Calculated properties

crystal  case  functional  remark  result
Rh_i in amorphous SrTiO3  ε_F = E_g/2, referenced to the VBM  DFT-r2SCAN  not checked against measurements; a learned potential made the glass  charge state with the lowest formation energy 1 e
reaction ZrCpCl3* + Si* → ZrCpCl2* + SiCl* on Si-terminated ZrSi2(021) (axes c < a < b)  -  r2SCAN+rVV10//rev-vdW-DF2  the same calculation in rev-vdW-DF2 missed its lab check  activation energy relative to the separately adsorbed reactants 0.60 eV
amorphous In-Ga-O with In:Ga = 3:1  O atom (bonded to 3 In; 3.63 Å from the defect) at an O vacancy holding two H (charge +2; as one H on metal and a hydroxyl; the missing O was bonded to 3 In and 1 Ga; nearest metals In at 2.1 Å, Ga at 2.2 Å, In at 2.2 Å, In at 2.5 Å and In at 3.4 Å)  HSE06 on r2SCAN geometries  such values missed their lab check; a learned potential made the glass  ¹⁷O quadrupole coupling C_Q (eQV_zz/h) 4.82 MHz
amorphous Ga-Zn-O with Ga:Zn = 5:1  Ga atom (bonded to 5 O; 2.84 Å from the defect) at interstitial H (charge -1; as a hydroxyl; nearest metals Ga at 2.5 Å, Ga at 2.8 Å, Ga at 2.8 Å, Ga at 2.8 Å and Zn at 3.2 Å)  LAK on r2SCAN geometries  such values missed their lab check; a learned potential made the glass; metals trap two of the electrons  gallium-71 quadrupolar coupling C_Q 7.3 MHz